Compound & Case & Theory & Remark & Distance from the film's outermost cations to the electrode's first plane [Å] & Buckling of the electrode's first plane [Å] & Bader charge of the nearer half of the electrode [e/nm²] & Mean Bader charge of the film's outermost O [e] & Greatest height of the film's O beyond its outermost cations [Å] \\
\hline
a shorted capacitor of polar (Pca21) Hf0.5Zr0.5O2 (001) between Ti-ended TiN(111) electrodes & 8 cation planes thick, ordered alloy, rock-salt TiN strained to fit the film, abrupt single-domain model, polarization counted from cubic fluorite, with Mo in place of the metal of the electrode's first plane at its top interface, polarized toward the top interface, at the interface that the polarization points away from & r2SCAN+rVV10 & not checked against measurements & 2.81 & 0.11 & 5.79 & -1.40 & 1.70 \\